First-principles data

At the r²SCAN+rVV10 level, a cluster of 6 Sn atoms on adsorbate-free Ge(100) in the p(2×2) buckled-dimer reconstruction (lowest-energy 2D structure, lying flat) (remark: the flat form isn't level) shows a r_min(Sn-Sn) within the cluster of 3.08 Å, a minimum distance to surface Ge atoms of 2.66 Å, a net Bader charge of the cluster of 1.36 e, a net spin magnetization of the cluster by Hirshfeld partitioning of 0.0 μB and an E_adh (vs. isolated cluster at its as-adsorbed geometry, positive if bound) of 10.61 eV.